First-principles data

V6NbMo [Amm2] by MACE-MPA-0 (machine-learned potential) -> G_H 30.38 GPa, Young's modulus E in the Hill approximation 86.54 GPa, Poisson's ratio (Voigt–Reuss–Hill average) 0.424, longitudinal wave velocity of the polycrystalline aggregate 5.673 km/s, aggregate shear-wave velocity V_S 2.056 km/s, Debye characteristic temperature from elastic data 286.5 K
HfTi2GaB [P4/mmm] by DFT (r2SCAN) -> lowest zone-center optical phonon frequency (negative if imaginary) 105.8 cm^-1